Calculated properties

rVV10 run on NbW₃Se₈ (Pmm2), neutral Nb on the W site (site 1 of 3), 24-atom cell, from the pure elements finished: formation energy E_f = -0.94 eV
DFT-PBE run on Sn2S3Se (R-3m) finished: formation energy from the elements = -0.32 eV/atom
DFT-PBEsol run on OsRuAs₄ (110) (P2/m), 10.6 Å film (remark: doubtful: it includes the strain energy of another functional's geometry) finished: surface energy = 1.53 J m-2
HSE06@PBE run on BaNCSCl (010) (P2₁/m), 9.3 Å film finished: conduction band minimum below the vacuum level = 1.17 eV
DFT-r2SCAN run on HfTaTiRuO₈ (P1̄) finished: average bond length from Ru to its 6 closest atoms = 2.063 Å
DFT-HSE06 run on In₂GaSb₃ (100) (I4̄m2), 6.9 Å film finished: IP = 4.94 eV
DFT-PBE run on vanadium diboride, (112̄0) thin film, about 8 Å thick, with Mo for the outermost V finished: mean nearest-neighbour (NN) spacing = 1.896 Å, height difference Δz between the highest and lowest atoms = 6.144 Å, dNN between a substituted site and the rest of the film = 2.247 Å
r2SCAN+rVV10 run on ordered Ta₀.₅Nb₀.₅P (Cm) finished: density of states within about 0.4 eV of the Fermi energy = 0.187 states/eV per atom
rev-vdW-DF2 run on ordered Zr₀.₅Ti₀.₅AlSb (F222), As incorporated on the Sb sublattice, 25% As finished: density of states within about 0.4 eV of the Fermi energy = 0.471 states/eV per atom
DFT-PBE run on Al2S3 (Cc), N substituting for S (site 3 of 3), 1 in 18 finished: total spin moment per cell = 1 μ_B, maximum spin magnetic moment on a single atom = 0.515 μ_B
DFT-r2SCAN run on hcp In (P63/mmc), Nb substituting for In, 1 in 36 (remark: doubtful: it includes the strain energy of another functional's geometry) finished: substitution energy = 1.30 eV
vdW-DF-cx run on MoRu₂Co (P4/mmm), neutral missing Mo atom, 32-atom cell finished: density of states within about 0.4 eV of the Fermi energy = 1.098 states/eV per atom
DFT-r2SCAN run on geikielite (MgTiO3) (R-3), P substituting for O, 8.33% P finished: length of lattice vector a = 5.151 Å, unit-cell edge length c = 14.70 Å, average distance from the dopant site to its 4 nearest neighbors = 2.529 Å, relative change in volume per atom = 9.456 %
r2SCAN+rVV10 run on TiAsCl (P3m1), free-standing 2D crystal, 2 layers (remark: doubtful) finished: IP = 5.22 eV
r2SCAN+D3(BJ) run on ordered ZnSe₀.₂Te₀.₈ (112̄0) (R3m), 6.4 Å film finished: calculated Eg = 2.00 eV
DFT (LDA) run on titanium trisulfide (P2₁/m), free-standing 2D crystal, 1 layer finished: conduction band minimum below the vacuum level = 5.38 eV